Simulation summary

We ran HSE on TaV2Ni6Zn3 [Cmmm] and found that its formation enthalpy is -0.20 eV/atom.

We ran r²SCAN on Li2GaMnSe4 [P2/m] (spins alternating (100) planes) and found that its average DOS within approximately ±0.4 eV of the Fermi level is 0.258 states/eV per atom and its largest local magnetic moment (spin contribution) is 3.878 μB.